Computed values

Calculations on a TiTaC2(10-10) slab (P-3m1) (slab thickness = 6.3 Å) with r2SCAN yield a surface energy of 3.91 J/m2. Calculations on a HfTa2NbN4(11-20) slab (P3m1) (slab thickness = 7.5 Å) with LDA (remark: doubtful: it includes the strain energy of another functional's geometry) yield a surface energy of 3.21 J/m2. With HSE06, we obtain for a Co3Ni(1 0 0) slab (I4/mmm) (slab thickness = 5.2 Å) (remark: doubtful: it includes the strain energy of another functional's geometry) a surface energy of 1.78 J/m2. Calculations on the (110) surface of Sn4GeTe5 (I4) (13.9 Å film) with HSE06 yield a surface energy of 0.18 J/m2. With SevenNet-0 (machine-learned potential), we obtain for a BaMnF4(0 1 0) slab (Cmc2_1) (slab thickness = 22.6 Å) (remark: not the ground state) a surface energy of 0.33 J/m2. With optB88-vdW, we obtain for an ordered Sr0.8Ca0.2S(1 0 0) slab (I4/mmm) (slab thickness = 4.2 Å) (remark: doubtful: it includes the strain energy of another functional's geometry) a surface energy of 0.89 J/m2. With r2SCAN, we obtain for the (001) surface of Ti4Mo3 (C2/m) (10.4 Å film) a surface energy of 2.54 J/m2. Calculations on the (11-20) surface of NiPtBi2 (P-3m1) (4.3 Å film) with r2SCAN+rVV10 yield a surface energy of 0.71 J/m2. Calculations on a Bi3SbTe2(0 1 0) slab (C2/c) (slab thickness = 13.9 Å) with HSE06 (remark: doubtful: it includes the strain energy of another functional's geometry) yield a surface energy of 0.17 J/m2. Calculations on an ordered Sc0.4In0.4Ga0.2N(1 0 0) slab (C2/m) (slab thickness = 13.8 Å) with PET-OMat-S+D3(BJ) (machine-learned potential) yield a surface energy of 2.79 J/m2. Calculations on a Tl2Cu2HfSe4(0 1 0) slab (C2/m) (slab thickness = 5.8 Å) with PET-OMAD-S (machine-learned potential) yield a surface energy of 0.46 J/m2. With r2SCAN+D3(BJ), we obtain for the (100) surface of CuGaAl (P4/nmm) (22.4 Å film) a surface energy of 1.57 J/m2. With r2SCAN+SOC, we obtain for a MgGa3(1 1 1) slab (Pm-3m) (slab thickness = 11.9 Å) a surface energy of 0.51 J/m2. Calculations on a Sb3Te2(11-20) slab (R-3m) (slab thickness = 10.5 Å) with vdW-DF-C09 (remark: doubtful: it includes the strain energy of another functional's geometry) yield a surface energy of 0.64 J/m2. Calculations on a FrICl2(10-10) slab (R-3m) (slab thickness = 10.9 Å) with r2SCAN yield a surface energy of 0.12 J/m2. Calculations on the (110) surface of Co3CuAl4 (P2/m) (9.2 Å film) with r2SCAN+rVV10 yield a surface energy of 2.23 J/m2. Calculations on a Li4CuNCl2(1 0 0) slab (Immm) (slab thickness = 9.0 Å) with LDA yield a surface energy of 1.18 J/m2. With PET-OMat-S (machine-learned potential), we obtain for a Tl2PdClBr3(0 1 0) slab (Amm2) (slab thickness = 15.2 Å) a surface energy of 0.12 J/m2. Calculations on the (010) surface of Au3Ag4 (Immm) (10.2 Å film) with PBEsol yield a surface energy of 1.17 J/m2. Calculations on the (100) surface of Mn2B (I4/mcm) (5.0 Å film) with r2SCAN (remark: doubtful: it includes the strain energy of another functional's geometry) yield a surface energy of 2.74 J/m2. Calculations on a Sr2MgSn(1 1 0) slab (Fm-3m) (slab thickness = 8.5 Å) with PET-MAD-S 1.6 (machine-learned potential) yield a surface energy of 0.56 J/m2. With PBEsol, we obtain for a SnPtO4(0 1 0) slab (Cmmm) (slab thickness = 13.2 Å) a surface energy of 1.06 J/m2. Calculations on a RbK2Cl3(0 1 0) slab (Immm) (slab thickness = 9.5 Å) with LDA (remark: doubtful: it includes the strain energy of another functional's geometry) yield a surface energy of 0.18 J/m2. Calculations on the (001) surface of ScSeS (C2/m) (5.0 Å film) with HSE06 yield a surface energy of 0.21 J/m2.